r²SCAN run on Hf3Rh4Al8 (space group Fm-3m) finished: heat of formation = -0.87 eV per atom
r²SCAN run on Y2Pt3AuSi4 (space group P-4m2, #115) finished: heat of formation = -1.04 eV per atom
r²SCAN run on BaCa2Ag2In2 (space group R-3m) finished: heat of formation = -0.38 eV per atom
r²SCAN run on KHgF3 (space group Pm-3m, #221) finished: heat of formation = -2.12 eV per atom
r²SCAN run on ZnScF5 (space group C2/c) finished: heat of formation = -3.48 eV per atom
r²SCAN+rVV10 run on C7H7N3O3 (space group Pmn21, #31) finished: heat of formation = -0.09 eV per atom
r²SCAN run on TiV3Fe4 (space group P4/mmm, #123) finished: heat of formation = -0.10 eV per atom
r²SCAN+rVV10 run on CsRb2PuBr5 (space group Immm) finished: heat of formation = -1.90 eV per atom
r²SCAN+rVV10 run on CsRbAu2ZrTe4 (space group P2, #3) finished: heat of formation = -0.88 eV per atom
r²SCAN+rVV10 run on Sr3Pt4Sb4 (space group Immm, #71) finished: heat of formation = -0.93 eV per atom
r²SCAN run on La2Rh3InAs4 (space group P-4m2) finished: heat of formation = -0.93 eV per atom
r²SCAN run on TaCo9Al2 (space group P4/mmm) finished: heat of formation = -0.17 eV per atom
r²SCAN run on Ti2WMoC3 (space group Cm) finished: heat of formation = -0.60 eV per atom
r²SCAN+U run on Rb2LiNiF6 (space group I4/mmm) finished: heat of formation = -2.67 eV per atom
r²SCAN run on Ag5GaAl (space group Cmcm, #63) finished: heat of formation = 0.01 eV per atom
r²SCAN+rVV10 run on La4SbAsSe2 (space group P2/m, #10) finished: heat of formation = -1.99 eV per atom
r²SCAN+U run on Rb3LiV2F9 (space group C2/m, #12) finished: heat of formation = -3.15 eV per atom
r²SCAN run on PbTi(PO4)2 (space group C2/c, #15) finished: heat of formation = -2.55 eV per atom
r²SCAN run on Y2AuGe (space group Amm2, #38) finished: heat of formation = -0.99 eV per atom
r²SCAN run on ScZr2Zn2 (space group P4/mbm, #127) finished: heat of formation = -0.22 eV per atom
r²SCAN run on Zr5TiIn3 (space group P63/mcm, #193) finished: heat of formation = -0.31 eV per atom
r²SCAN run on Pd2ZnIn (space group P4/mmm, #123) finished: heat of formation = -0.54 eV per atom
r²SCAN+rVV10 run on KAc2I7 (space group Cmmm, #65) finished: heat of formation = -1.67 eV per atom
r²SCAN+U run on Li8CoO5F (space group P1, #1) finished: heat of formation = -2.04 eV per atom
r²SCAN+rVV10 run on K2NbCl4F2 (space group C2/m, #12) finished: heat of formation = -2.44 eV per atom
r²SCAN+rVV10 run on LiAgSrCl4 (space group Imma) finished: heat of formation = -1.97 eV per atom
r²SCAN+rVV10 run on C16H17BrClNO2 (space group P-1) finished: heat of formation = -0.16 eV per atom
r²SCAN run on Mg6ZnSn (space group P4/mmm, #123) finished: heat of formation = -0.07 eV per atom
r²SCAN run on SrMn4P2 (space group Cmmm) finished: heat of formation = -0.62 eV per atom
r²SCAN run on orthorhombic palladium monosilicide finished: heat of formation = -0.51 eV per atom [experimental value: formation enthalpy -57.8 kJ/mol]
r²SCAN+rVV10 run on CsAuPuSe3 (space group Cmcm) finished: heat of formation = -1.30 eV per atom
r²SCAN run on HfCr6P4 (space group P-6m2, #187) finished: heat of formation = -0.56 eV per atom